First-principles data

[OFR2] AlO6Pb2Ta (No. 225), -3% biaxial strain in the (001) plane: mean atomic volume = 11.7 A^3/atom
[MACE-MPA-0 (machine-learned potential)] BaCaAu4Si4 (Cmmm): mean atomic volume = 20.7 A^3/atom
[DFT (PBEsol)] AlN3Sc2 (No. 47): mean atomic volume = 10.4 A^3/atom
[DFT (LDA)] CdF6Tl2Zn (No. 123): mean atomic volume = 14.6 A^3/atom
[vdW-DF3-opt2] MgAgZn (P-6m2): mean atomic volume = 17.3 A^3/atom
[HISS] La2Cu2Sn (Cmmm): mean atomic volume = 24.6 A^3/atom
[DFT (r2SCAN)] GaAlN2 (R-3m), at 9 GPa: mean atomic volume = 8.5 A^3/atom
[DFT (r2SCAN)] magnesium carbodiimide (No. 194), at 3 GPa: mean atomic volume = 10.5 A^3/atom